Computed values

compound	space group	case	functional	remark	result
the reaction Hf(N(CH3)2)(NH3)(Cp)* → Hf(N(CH3)2)(Cp)* + NH3* on Hf/N-terminated HfN(100)	-	-	rev-vdW-DF2	-	breaking Hf-N bond distance at the TS 2.46 Å; magnitude of the TS imaginary frequency with the slab atoms held fixed 83 cm⁻¹; net Bader charge of the adsorbate at the transition state -0.12 e; ΔE_ZPE‡ for the forward reaction 0.01 eV
AlH(CH₃)₂I* → Al(CH₃)₂I* + H* step on a η2-CuAl(001) slab with Al/Cu termination, Miller indices referred to axes b < c < a	-	-	rev-vdW-DF2	this method puts whole depositions too far uphill	reaction energy with each species adsorbed separately -0.04 eV
inward diffusion of H at the stepped Ir(211) surface	-	the most weakly bound atom of an adsorbed layer of 15.1 H atoms/nm² (11 per cell), with the others left on the surface, from its most stable site up to 2.15 Å deep to that 2.15 to 4.3 Å deep	BEEF-vdW on rescaled rev-vdW-DF2 geometries	not checked against measurements; not the effective barrier, as the route passes a lower minimum that would trap the atom	energy of the saddle point relative to the starting site, without zero-point energy 0.35 eV
OH adsorbed on Al-terminated D023-ZrAl3(110)	-	-	optB88-vdW//rev-vdW-DF2	the same calculation in rev-vdW-DF2 missed its lab check	formation energy relative to H₂O(g) and H₂(g) -1.75 eV
beryllium monoxide	P6₃mc, #186	wurtzite phase, under uniaxial tensile stress in the [21̄1̄0] direction	r2SCAN	-	small-strain Young's modulus 413 GPa
clean bixbyite-type In₂O₃(111)	-	etch step *InCl2 + HCl(g) → *InCl2-Cl + H (on 1 O) (HCl splitting its H-Cl bond; once the site has reacted with 2 HCl), simulation box with 1.78 nm² in-plane area	HSE06-D3(BJ)//r2SCAN+rVV10	not checked against measurements; the reference surface relaxed to a lower form	adsorption energy E_ads before reaction (negative = exothermic) -0.60 eV
homogeneous gas-phase protolytic reaction between MoOF₄ and H₂O₂ producing MoO(OOH)F₃ and HF	-	-	CCSD(T)//ωB97X-D3(BJ)	the same calculation in ωB97M-V missed its lab check on transition metals' reaction enthalpies	heat of reaction ΔH at 298 K -3.6 kJ/mol
Si(111):H with one H on every atop site	-	band of the antisymmetric Hf-N stretch of N bonded to two C and Hf (mixed with the rock of CH3 bonded to C; one mode per cell) at the reacting site after the step Si-H* + Hf(NEtMe)4 → Si-Hf(NEtMe)3* + HNEtMe, computational cell 1.2 nm² in area	PBEsol	not checked against measurements; the product may have lower forms; rough, from few k-points	IR band intensity per simulation cell (sum over both field directions parallel to the surface) 21 km/mol